Simulation summary

scalar-relativistic r2SCAN run on isolated neutral C–Hg diatomic system, different orbitals for different spins, lowest state found finished: ⟨S²⟩ at 1.8 Å = 2.01, ⟨S²⟩ at 2 Å = 2.02